compound, space group, case, method, remark, result
Cl₂Sr₂Te₅, P4̄m2, -, rev-vdW-DF2, -, formation energy per atom -1.11 eV per atom
Rb2Sn2O3, Pmmn, -, "a model fitted to full electron-phonon transport (PBEsol, on bands fitted to HSE06's)", -, "peak directionally averaged thermoelectric power factor for holes, predicted by a model fit to full matrix elements 3.1 μW/(cm K²)"
copper tungsten oxide Cu₃WO₆, Pa3̄, temperature: 300, r2SCAN+U, without scattering by spins, "r2SCAN+U Boltzmann-transport lattice thermal conductivity κl along the highest-κ direction at 300 K 1.48 W/m·K; κl,avg (300 K, isotopically pure, BTE, r²SCAN+U) 1.48 W/m·K; BTE-calculated LTC along the a axis at 300 K using r2SCAN+U 1.48 W/m·K; b-axis lattice thermal conductivity κl at T = 300 K from Boltzmann transport theory at the r²SCAN+U level 1.48 W/m·K; κL along c at 300 K (r2SCAN+U, phonon BTE) 1.48 W/m·K"
MgSc2S3, Immm, -, r2SCAN+rVV10, -, magnetic moment per atom 0.00 Bohr magnetons per atom
TiO(NO₃)₂ (titanyl nitrate), Cmc2₁, -, r2SCAN+rVV10, -, magnetic moment per atom 0.00 Bohr magnetons per atom
LiVS₂ (lithium vanadium disulfide), P6₃/mmc, -, DFT-r2SCAN, -, bulk modulus B 64 GPa
sodium gallium antimonide NaGaSb₂, P4̄2₁m, -, r2SCAN+rVV10, -, magnetic moment per atom 0.00 Bohr magnetons per atom
indium niobium oxide InNb₄O₆, P4/mmm, -, DFT-r2SCAN, -, modulus of rigidity 98 GPa; Young's modulus E 252 GPa
gamma-MoC, P-6m2, -, G0W0@r2SCAN, -, G0W0 electron lifetime at 2 eV 12.6 fs; inelastic mean free path (IMFP) of 2 eV electrons from G₀W₀ 8.4 nm; inelastic mean free path (IMFP) of 5 eV electrons from G₀W₀ 1.7 nm; hot-hole lifetime at 2 eV (G0W0) 11.4 fs; hot-hole inelastic mean free path λh at 2 eV from one-shot GW 4.6 nm
SrYMgCoO6, Pc, -, DFT-r2SCAN, the magnetic order is undecided, max. atomic moment 1.32 Bohr magnetons; Js 0.21 T; Fermi-level spin polarization magnitude 100 %; ferromagnetic stabilization energy relative to the lowest competing magnetic order 0.5 meV per magnetic atom
PbSn2GeTe4, Cm, -, Boltzmann equation in r2SCAN+rVV10, -, "off-diagonal fraction κOD/κL at 300 K (BTE, r2SCAN) 26.47 %; ratio of maximum to minimum directional lattice thermal conductivity at 300 K from the Boltzmann transport equation with the r2SCAN functional 1.69; lowest principal lattice thermal conductivity at 300 K from the phonon Boltzmann equation with r2SCAN force constants 0.60 W/m·K; average phonon broadening relative to mode frequency at 300 K from the BTE with the r2SCAN functional 4.53 %; average lattice thermal conductivity at 300 K from the Boltzmann transport equation with r2SCAN 0.84 W/m·K"
Ag2Cr2O7, P-1, -, DFT-HSE06, relaxed again to an a axis 26% longer than its try's, "maximum phonon frequency ω_max at Γ (HSE06, no NAC) 1009 cm-1; IR intensity of the strongest mode (HSE06) 3352 km/mol per formula unit; total IR intensity per unit volume (HSE06) 39.98 km/mol per Å³; strongest IR line intensity normalized to the sum of all IR intensities, calculated with HSE06 46 %; HSE06 frequency of the most intense IR mode 825 cm-1"
cesium palladium phosphide CsPd₂P₂, I4/mmm, (102) surface, DFT-r2SCAN, -, E_vac − EF 3.94 eV
Hf₂PbC (hafnium lead carbide), P6₃/mmc, -, DFT-r2SCAN, -, formation energy per atom -0.73 eV per atom
ZnAs, Pbca, -, r2SCAN+rVV10, -, modulus of rigidity 45 GPa; Young's modulus E 113 GPa
NiCu₃Zn₂ intermetallic, P4/mmm, -, DFT-r2SCAN, -, magnetic moment per atom 0.00 Bohr magnetons per atom
Ca2HfO4, Pbam, -, DFT-HSE06, -, calculated band gap 5.47 eV
Al₂CTe, Pna2₁, -, DFT-r2SCAN, -, hydrostatic charge constant (dh) 0.2 pC/N; minimum principal strain per unit electric field along the polar axis -1.0 pC/N; largest shear piezoelectric strain constant 2.2 pC/N; maximum thickness-shear electromechanical coupling coefficient k² 0.0 %
tantalum vanadium oxide TaVO₄, P4₂, -, r2SCAN+U, -, max. atomic moment 1.52 Bohr magnetons; Js 0.00 T; ferromagnetic stabilization energy relative to the lowest competing magnetic order -5 meV per magnetic atom
cobalt ruthenium silicide CoRuSi₂, P4/mmm, -, DFT-r2SCAN, -, formation energy per atom -0.46 eV per atom
LaS₄Sb, I4₁/a, -, G0W0@r2SCAN (with r2SCAN's spin-orbit coupling added), -, calculated lowest direct energy gap at the G0W0 level including spin–orbit interaction 1.94 eV; calculated energy of the minimum direct gap above Eg in G₀W₀ with SO coupling 0.30 eV
Zr₅Mo intermetallic, C2/m, -, DFT-r2SCAN, -, modulus of rigidity 42 GPa; Young's modulus E 110 GPa
gold germanide AuGe, Cmcm, -, DFT-r2SCAN, -, calculated density 10.70 g/cc; energy above the convex hull of competing phases 127 meV per atom; cohesive energy per atom 3.52 eV per atom; density of states at the Fermi level 0.36 per eV per atom
PtCd, P4/mmm, spin-orbit: if heavy, "the bands' velocities (r2SCAN, with PBEsol's spin-orbit correction)", -, "Drude plasma frequency from r2SCAN, SOC-corrected where applicable 6.86 eV"
Li2MgGa, F-43m, (110) surface, DFT-r2SCAN, -, E_vac − EF 3.85 eV
copper magnesium platinum oxide Cu₂MgPtO₄, P2/m, -, r2SCAN+U, -, formation energy per atom -1.30 eV per atom
Na4CaBi2, I-42d, (102) surface, r2SCAN+rVV10, -, E_surf 0.33 J m⁻²
NbS3-I, P-1, -, HSE06+D3, -, average volume per atom 18.0 Å³ per atom
Ba₂AlNbO₆ (barium aluminum niobate), Fm3̄m, (100) surface, DFT-r2SCAN, -, E_surf 1.27 J m⁻²
Ge₂SeZn, R3m, (011̄5) surface, r2SCAN+rVV10, may be polar, E_surf 0.95 J m⁻²
barium zinc sulfide BaZn₃S₄, I4̄2m, -, DFT-r2SCAN, -, optical permittivity ε_opt 6.03; lowest optical phonon frequency at Γ 74 cm-1; max. Gamma-point phonon frequency (incl. LO/TO splitting) 349 cm-1
Sr2AlNbO6, Fm-3m, -, DD-r2SCANH with spin-orbit coupling, -, "DD-r²SCANH direct–fundamental gap difference Eg,dir − Eg 0.00 eV"